Formula & Space group & System & measured & Theory & Remark & Result \\
\hline
ordered Ga$_{0.5}$Al$_{0.5}$Sb & P$\bar{4}$m2, #115 & - & Ga0.5Al0.5Sb (alloy, F-43m): Knoop hardness 335 kgf/mm² (polycrystal) & PBE & - & elastic tensor component C$_{33}$ 74.45 GPa; elastic tensor component C$_{44}$ 36.21 GPa; Hill-averaged Poisson ratio 0.245; empirical Vickers hardness estimate 4.378 GPa; longitudinal wave speed c$_L$ in a polycrystal 4.279 km/s; transverse wave speed c$_T$ in a polycrystalline solid 2.488 km/s \\
Hf$_3$Zr$_2$C$_2$N$_3$ & R3m, #160 & +0.8% biaxial strain in the (0001) plane & - & PBE & - & atomic volume 12.4 Å³/atom \\
elemental selenium (Se) & P3$_1$21, #152 & +2% biaxial strain in the (0001) plane, other dimensions held & - & PBE+D3(BJ) & - & mean distance to the closest neighbouring atom 2.436 Å; shortest Se–neighbor distance in the first coordination shell 2.436 Å; longest Se bond length in the first coordination shell 2.436 Å \\
CoCuAl & Fmmm & - & - & EAM (force field) & doubtful: it relaxed to a cell whose proportions differ from the given one's by over 8%; without LO-TO splitting & maximum zone-center phonon frequency (no LO-TO splitting) 338 cm⁻¹ \\
LiAsO2 & R-3m & - & - & PBE0@PBE & - & calculated E$_g$ 2.73 eV \\
LiBiGe$_2$O$_6$ & P4/mmm, #123 & - & - & SevenNet-0 (machine-learned potential) & - & atomic volume 11.0 Å³/atom \\
MoSSe & P$\bar{6}$m2, #187 & +1.6% biaxial strain in the (0001) plane, other dimensions held & - & PBE+D3(BJ) & - & mean distance to the closest neighbouring atom 2.476 Å; shortest Se–neighbor distance in the first coordination shell 2.525 Å; longest Se bond length in the first coordination shell 2.525 Å \\
ScInAlN$_3$ & C2/c, #15 & - & - & PET-OMAD-S (machine-learned potential) & - & Hill shear modulus 121.4 GPa; Young's modulus (Voigt–Reuss–Hill average) 301.6 GPa; largest normal-mode wavenumber at the simulation cell's Brillouin-zone center 673.8 cm⁻¹; energy relative to the Imm2 ordering 1.736 meV atom⁻¹; Hill-averaged Poisson ratio 0.242; longitudinal wave speed c$_L$ in a polycrystal 7.782 km/s \\
ordered Zn$_{0.5}$Cd$_{0.5}$WO$_3$ & R32, #155 & -4.5% biaxial strain in the (0001) plane & - & PBEsol & - & DOS near E$_F$ (about ±0.2 eV) 0.477 states/eV per atom; elastic strain energy 24.10 meV atom⁻¹; average of the two in-plane principal stresses (tension taken as positive) -5.034 GPa \\
CuPb$_4$Se$_4$S$_4$ & R3m, #160 & - & - & PET-MAD-S 1.6 (machine-learned potential) & - & elastic tensor component C$_{44}$ 13.85 GPa \\
Bi$_4$PO$_4$Br & C2/m, #12 & - & - & PBE & - & heat of formation -0.84 eV atom⁻¹ \\
AgAl$_3$ & R$\bar{3}$m, #166 & on the lattice of NiAl3 & - & PBE & - & ρ × λ parallel to the c axis 8.215 10⁻¹⁶ Ω m² \\
WFeZn2 & P4/mmm & - & - & PBEsol & - & atomic volume 13.5 Å³/atom \\
AlCu & Pm$\bar{3}$m, #221 & - & - & r2SCAN & - & DOS near E$_F$ (about ±0.2 eV) 0.290 states/eV per atom; average Fermi velocity 9.107 10⁵ m/s; relative energy vs. the P$\bar{1}$ polymorph 64.00 meV atom⁻¹ \\
beta-trigermanium tetranitride & P6$_3$/m, #176 & started as P63 & - & PBEsol & - & frequency of the lowest Γ-point optical mode (negative values denote imaginary frequencies) 104.9 cm⁻¹; mean high-frequency relative permittivity 5.182 \\
ordered SnGe$_{0.5}$Si$_{1.5}$N$_4$ & Pm, #6 & -1.2% uniaxial strain along [001] & - & HSE06@PBE & - & calculated E$_g$ 3.21 eV \\